First-principles data

When (dimethylamino)trimethylsilane adsorbed on Si-CH3-terminated amorphous SiO2 (4.1 groups per nm²) (1.45 nm² supercell) is calculated with optB88-vdW//r2SCAN+rVV10 (remark: not checked against measurements; one patch of a glass that a learned potential made; the slab may have a lower form), the E_ads of the molecule (negative = bound) is -0.85 eV.
We ran r2SCAN with half a core hole on a random O atom in In-Zn-O in the amorphous phase (In:Zn at. ratio 1:1) (no defects introduced) (remark: such values missed their lab check; a learned potential made the glass) and found that its mean O K-edge NEXAFS onset of the 4 sites having 4 In as bonded neighbours (threshold of 0.25 Mb, spectra broadened by 1 eV and calibrated to the experimental peak of ZnO) is 531.09 eV, its mean O K-edge leading-edge position at 0.25 Mb for the 4 sites with 1 In and 3 Zn in the first coordination shell (1 eV broadening, calibrated to the experimental ZnO peak position) is 531.90 eV, its normalized first moment of the O K-edge absorption spectrum over 528–548 eV (1 eV broadening, calibrated to the measured ZnO peak, 32-site average) is 538.44 eV, its lowest O K-edge XAS centroid among 32 sites (528–548 eV window, 1 eV broadening, aligned to the experimental peak of ZnO) is 537.55 eV, its normalized first moment of the O K-edge XAS over 528–548 eV (1 eV broadening, energy axis aligned to the experimental ZnO peak, highest of 32 sites) is 538.90 eV and its 1σ spread of the O K-edge absorption centroid over 32 sites is 0.33 eV.
We ran HSE06 ΔSCF on r2SCAN+rVV10 geometries on a Co atom (bonded to 5 C and Co; one of 2 alike) of gaseous dicobalt octacarbonyl (Co2(CO)8) (isolated molecule) (remark: its calibration, in a metal, may not carry over; less sure for a transition metal in a compound) and found that its Co 2p3/2 binding energy (referenced to the vacuum level, calibrated to one measured line) is 787.07 eV.
When CH2NCCH adsorbed on Al/Co-terminated CoAl(110) is calculated with rev-vdW-DF2 (remark: this method missed its lab check on binding energies), the harmonic Gibbs free energy of adsorption at 10 Pa and 200 °C is -1.96 eV, the harmonic Gibbs free energy of adsorption at 10 Pa and 300 °C is -1.66 eV and the harmonic Gibbs free energy of adsorption at 10 Pa and 400 °C is -1.36 eV.
When interstitial F in non-crystalline In-Ga oxide of metal ratio In:Ga = 1:2 (fluoride site at q = -1, bond lengths F–Ga 1.99 Å, F–In 2.17 and 2.26 Å, Fermi level at the CBM, relative to ½F2) is calculated with HSE06 (remark: a learned potential made the glass; not checked against measurements; one site in one model), the formation energy of the defect in the -1 charge state is -2.97 eV.
We ran ωB97M-V//ωB97X-D3(BJ) on gaseous CCl3I (name: trichloroiodomethane) and found that its I 5p component of the MO emptied upon vertical ionization is 89 %, its Cl 3p component of the MO emptied upon vertical ionization is 11 % and its root-mean-square (RMS) radius of the orbital from which the electron is removed in vertical ionization is 1.7 Å.
We ran r2SCAN on potassium hopping between interstitial positions in germanium (path: the lowest for long-range travel, charge +1) (remark: this method missed its lab check) and found that its activation energy for migration under hydrostatic strain, volume change -1.5% is 1.407 eV, its activation energy for migration under hydrostatic strain, volume change +1.5% is 1.346 eV, its lowest migration barrier over all orientations under -2% biaxial strain in the (001) plane is 1.419 eV, its lowest migration barrier over all orientations under +2% biaxial strain in the (001) plane is 1.316 eV, its activation energy for migration in the most favorable orientation, uniaxially stressed along [110] to -1% strain is 1.326 eV and its activation energy for migration in the most favorable orientation, uniaxially stressed along [110] to +1% strain is 1.302 eV.
When an O atom (bonded to C, and to 2 Al of the surface) of intact adsorbed acetone on bare NiAl(110) surface (1.08 nm⁻² coverage) is calculated with PBEsol ΔSCF on r2SCAN+rVV10 geometries (remark: its lab check passed, but had no case like this), the O 1s BE (vs. E_F, one-point calibration to experiment) is 531.37 eV.
We ran HSE06 on r2SCAN geometries on an O atom (bonded to 3 In and 1 Ga at 2.05 to 2.24 Å) in In-Ga-O in the amorphous phase (In:Ga at. ratio 2:1) (non-defective cell, melt-quench realization 1) (remark: such values missed their lab check; a learned potential made the glass) and found that its electric quadrupole coupling constant C_Q of the O-17 nucleus is -2.17 MHz.
When the gas-phase dissociation GaMe2(nPr)⁺ → GaMe(nPr)⁺ + CH3 is calculated with ωB97M-V//ωB97X-D3(BJ) (remark: not checked against measurements), the D(0 K) is 0.92 eV.
We ran PBE0-D3(BJ)//ωB97X-D3(BJ) on the gas-phase dissociative ionization e⁻ + RhCl(CO)2 → Rh(CO)2⁺ + Cl + 2 e⁻ (remark: not checked against measurements; a ground state's spin is unsure) and found that its thermodynamic threshold energy at 0 K is 11.53 eV.
When the reaction Si-CH3 + HBr → Si-Br + CH4 of one molecule with one Si-CH3 bond in a-SiCN:H with 39 at.% H (modeled as Si36N22C28H54) (scissile bond of 1.87 Å chosen to give a low-energy transition structure, attacked Si center bearing 1 N and 3 C, departing C bearing 3 H and 1 Si, angled 111°, 111° and 112° from that bond) is calculated with transition-state theory on r2SCAN+rVV10 (remark: not checked against measurements; the glass is a bond-switching model; the highest of 2 saddles; a higher saddle may lie on the way; no tunnelling or back reaction), the log10 of the pre-exponential factor in s⁻¹ at 900 °C, including the zero-point contribution is 12.3.
We ran scalar-relativistic r2SCAN on an isolated pair of neutral Cl and Br atoms (lowest electronic state found, spin-unrestricted) and found that its number of spin-up minus spin-down electrons with the atoms 0.2 Å apart is 2, its number of spin-up minus spin-down electrons with the atoms 0.25 Å apart is 2, its number of spin-up minus spin-down electrons with the atoms 0.3 Å apart is 2, its number of spin-up minus spin-down electrons with the atoms 0.35 Å apart is 2, its number of spin-up minus spin-down electrons with the atoms 0.4 Å apart is 2 and its number of spin-up minus spin-down electrons with the atoms 0.45 Å apart is 2.
We ran r2SCAN+rVV10 with PBEsol's Born charges and ε∞ on perovskite-phase SrHfO3 with La occupying 1 of the Sr sites and N occupying 1 of the O sites in 8 formula units (minimum-energy configuration among those sampled, fully optimized, Pm symmetry, a ≤ b ≤ c in pseudocubic notation, monodomain, clamped-cell response at 0 K) (remark: not checked against measurements) and found that its dielectric constant along c between fields of ±1 MV/cm is 30.2, its field-induced polarization at 1 MV/cm along the c axis is 2.58 μC cm⁻² and its ESD at 1 MV/cm along c is 1.29 J/cm³.
When an F atom (bonded to C; one of 2 alike) of intact adsorbed CHF3 on HfO2 (amorphous, 6.7 surface OH per nm²) (0.84 nm⁻² coverage) is calculated with PBEsol ΔSCF on r2SCAN+rVV10 geometries (remark: its lab check passed, but had no case like this; one small patch, and a learned potential made the glass), the F 1s BE (vs. E_vac of the adsorbate-free surface, one-point calibration to experiment) is 693.25 eV.
When cleavage along the (211) plane of cubic barium difluoride (Fm-3m, #225) (CaF2-type, interlayer spacing of 1.26 Å at the cleavage plane, mixed Ba–F termination on both faces) is calculated with r2SCAN (remark: on a k-mesh that may miss the band edges), the computed E_g (rigid opening δ = 0.15 Å) is 7.32 eV, the computed E_g (rigid opening δ = 0.3 Å) is 7.17 eV, the computed E_g (rigid opening δ = 0.45 Å) is 7.00 eV, the computed E_g (rigid opening δ = 0.6 Å) is 6.79 eV, the computed E_g (rigid opening δ = 0.67 Å) is 6.70 eV and the computed E_g (rigid opening δ = 0.8 Å) is 6.51 eV.